DFT results

- Hg2Mn4SeTe5 (space group #8): r²SCAN avg. NN distance at the Mn site (4 neighbors) 2.727 Å
- Ag2MnSiSSe3 (space group Cm): PBEsol avg. NN distance at the Mn site (4 neighbors) 2.487 Å
- MnCu2GeS2Te2 (space group #5): r²SCAN avg. NN distance at the Mn site (4 neighbors) 2.584 Å
- Hf3Mn2Si4 (space group #12): r²SCAN avg. NN distance at the Mn site (4 neighbors) 2.270 Å
- TiMnScSi2 (space group #12): r²SCAN avg. NN distance at the Mn site (4 neighbors) 2.287 Å
- MnMoO4 (space group C2/c): rVV10 (remark: not the ground state) avg. NN distance at the Mn site (4 neighbors) 2.077 Å